Computed values

- Au on Ru's site in amorphous Ru37Ta37N26, mean over sites: r2SCAN meta-GGA (remark: not checked against measurements; a learned potential made the glass; only 2 sites gave a value) substitution energy (against bulk Au and bulk Ru) 0.72 eV